Simulation summary

Q: What does r²SCAN+rVV10 give for a 5-layer stack of WS2 in AbA BcB AbA BaB CbC stacking (site order: bottom to top, uppercase = anion) (remark: not checked against measurements)?
A: The electrostatic potential offset of layer 2 relative to layer 1 (averaged over each layer's atoms, layers labelled from the bottom) is -46.1 mV, the areal density of electrons transferred upward from layer 1 to layer 2 is 1.66 ×10¹² cm⁻², the electrostatic potential offset of layer 3 relative to layer 2 (averaged over each layer's atoms, layers labelled from the bottom) is 54.4 mV, the areal density of electrons transferred upward from layer 2 to layer 3 is -1.69 ×10¹² cm⁻², the electrostatic potential offset of layer 4 relative to layer 3 (averaged over each layer's atoms, layers labelled from the bottom) is 0.0 mV and the areal density of electrons transferred upward from layer 3 to layer 4 is 0.06 ×10¹² cm⁻².

Q: What does r²SCAN + transition-state theory with a kT/h prefactor give for V_O defect in the interface region of a-Al2O3 on a-InGa3Zn2O8 (1.3 Å into the amorphous Al2O3 from interface 2, total charge +2, reaction: H in the O vacancy + H on a nearby anion → the vacancy + H2) (remark: one path at one site in one model; the reactants have a lower arrangement; not checked against measurements)?
A: The decadic logarithm of the forward rate constant in 1/s, corrected for zero-point energy, at 125 °C is 4.7 and the decadic logarithm of the forward rate constant in 1/s, corrected for zero-point energy, at 400 °C is 8.3.

Q: What does r²SCAN ΔSCF on r²SCAN+rVV10 geometries give for a surface O atom (bonded to 2 Al, and to Nb of the adsorbate; 0.3 Å above the adsorbate-free surface's top heavy atom) beside reacted NbCl5 (split into Cl4Nb (on Al and O) and Cl (on Al)) on bare α-Al2O3(0001) (coverage 0.73 per nm²) (remark: its lab check passed, but had no case like this; other products may be lower)?
A: The binding energy Eb of the oxygen 1s level with respect to the vacuum level of the surface without adsorbates (calibrated to one measured line) is 536.41 eV, the O 1s relative binding energy (substrate line set to zero) is 1.08 eV, the initial-state part of BE(O 1s) − BE(substrate O 1s) is 1.98 eV and the relaxation contribution to the O 1s chemical shift with respect to the substrate peak is -0.90 eV.

Q: What does r²SCAN+rVV10 give for the reaction BH3(g) → BH2* + H* (dissociative adsorption) at the two atoms of one dimer (bare Si and bare Si) on clean Si(001)-2×1 having a lone phosphorus atom in the subsurface position just under the site (lateral cell area of 2.36 nm²)?
A: The interatomic distance of the newly created B-Si bond in the reaction product is 1.95 Å and the interatomic distance of the newly created H-Si bond in the reaction product is 1.50 Å.

Q: What does LAK on r²SCAN geometries give for an In atom (bonded to 5 O at 2.10 to 2.20 Å) in amorphous In2O3 (undefected host, quenched structure no. 4) (remark: such values missed their lab check, which had only other elements; a learned potential made the glass)?
A: The ¹¹⁵In NQCC (C_Q) is -147 MHz.

Q: What does r2SCAN meta-GGA give for a free-standing 0.59 nm diameter [100] nanowire of RhSi (space group P213) (10 atoms per repeat, as Rh5Si5) (remark: partly reconstructed from the ideal cut)?
A: The DOS at EF is 0.0931 states/(eV atom).

Q: What does r²SCAN+rVV10 give for an antiparallel bilayer of MoSi2N4 in AbBcBbA CbBaBbC stacking (site order: bottom to top, uppercase = anion) (remark: not checked against measurements)?
A: The energy relative to AbBcBbA BaAcAaB stacking is 39.42 meV per unit cell.

Q: What does r²SCAN+rVV10 on r²SCAN geometries give for an extra In atom in fluorosilicate glass (SiOF) with 7% F (charge +2, Fermi level at mid-gap, mean over cells' lowest sites) (remark: not checked against measurements; the glass is a bond-switching model)?
A: The E_sol (ref. bulk In) is 3.56 eV and the E_sol (ref. free In atom) is 0.92 eV.